With r2SCAN meta-GGA, we obtain for Ca₂Sr₂Rb₃CsAs₄ [Fmm2] a mean nearest-neighbour (NN) separation for cesium of 3.553 Å.
With r2SCAN meta-GGA, we obtain for InCu₂BTe₃Se [P1] a harmonic mean of the directional hole effective masses of 0.224 m₀, a largest normal-mode wavenumber at the simulation cell's Brillouin-zone center of 491.6 cm⁻¹ and a mixing enthalpy with respect to I4̄ Cu₂InBSe₄ and I4̄ Cu₂InBTe₄ of 12.57 meV per atom.
Calculations on Cd₃BeS₂Se₂ [R3m] (+1% biaxial strain in the (10-10) plane, other dimensions held) with DFT (PBEsol) yield a wavenumber of the lowest-lying optical phonon at the Brillouin zone centre (negative if imaginary) of 31.02 cm⁻¹.
With DFT (PBEsol), we obtain for Sc₄Se₃O₄ [Amm2] a ΔE_f of -2.7 eV per atom.
Calculations on VNi [P4/mmm] with DFT-LDA yield a wavenumber of the lowest-lying optical phonon at the Brillouin zone centre (negative if imaginary) of 209.0 cm⁻¹.
Calculations on Ag₂LaSrGe₂ [P3̄m1] with DFT (PBEsol) (remark: doubtful: it relaxed to a cell whose proportions differ from the given one's by over 8%) yield an atomic volume of 24 A^3/atom.
With DFT-LDA, we obtain for BiTi₃ [P6₃/mmc] a mean density of states in a window of roughly ±0.4 eV centred on E_F of 1.407 states/eV per atom.
With DFT (PBEsol), we obtain for cesium lead bromide [Cmcm] a wavenumber of the lowest-lying optical phonon at the Brillouin zone centre (negative if imaginary) of 24.16 cm⁻¹, a ⟨ε_∞⟩ of 4.254 and a long-wavelength refractive index n_∞ averaged over polarisation directions of 2.062.
With rev-vdW-DF2, we obtain for nitrogen [P6₃/mmc] a ΔE relative to Immm of 6.51 meV per atom.
Calculations on HgCd3Se2Te2 [Amm2] with r2SCAN meta-GGA yield a computed E_g of 0.4 eV.
With rVV10, we obtain for Ga₃SeS₂ [P1̄] (remark: doubtful: it relaxed to a cell whose proportions differ from the given one's by over 8%) an electron effective mass m* of 0.13 m₀.
Calculations on ordered Sn₀.₅Ge₀.₂₅Si₀.₂₅ [Pmm2] with HSE06 hybrid DFT yield a ΔE_f of 0.1 eV per atom.
With rev-vdW-DF2, we obtain for Ag₂Cs₃Cl [P4/mmm] a computed E_g of 0.2 eV.
Calculations on ZnCuAg₂ [P4mm] with r²SCAN+rVV10 yield an elastic modulus C13 of 118.2 GPa, an elastic modulus C33 of 131.5 GPa, an elastic modulus C44 of 68.85 GPa, a Hill-averaged Poisson ratio of 0.375, a polycrystalline longitudinal sound velocity of 4.158 km/s and a polycrystalline transverse sound velocity of 1.858 km/s.
Calculations on AlInAg₂Te₂Se₂ [P1] with r2SCAN meta-GGA yield a computed E_g of 1.0 eV.
Calculations on Ca₃MgO₄ [P4̄3m] (on the lattice of MgCd3O4) with HSE06 hybrid DFT yield a computed E_g (direct) of 4.629 eV.